Computed values

With HSE06, we obtain for Lu incorporated on the Hf sublattice in monoclinic HfO₂ (net magnetization 1 μB (q = 0), 0 μB (q = -1)) (remark: the same atoms are lower as another defect; the host also self-traps holes; such energies were too low in their lab check) a vertical photoionisation energy for hole release from charge state 0 of 1.73 eV.

With r2SCAN, we obtain for the Cl–S complex (Clᵢ–S_{Si}) in diamond cubic Si (net magnetization 0 μB (q = +1), 1 μB (q = 0)) (remark: it has rearranged away from the named sites; such energies were too low in their lab check) an E_abs for electron photoemission to the conduction band from q = 0 (vertical) of 0.52 eV and a vertical emission energy for radiative hole capture at charge state 0 of 0.25 eV.

With DD-r²SCAN, we obtain for Nb incorporated on the Si sublattice in alpha-quartz O₂Si (net magnetization 2 μB (q = -1), 1 μB (q = -2)) (remark: such values missed their lab check) an E_abs for electron photoemission to the conduction band from q = -2 (vertical) of 5.16 eV and a vertical emission energy for radiative hole capture at charge state -2 of 5.42 eV.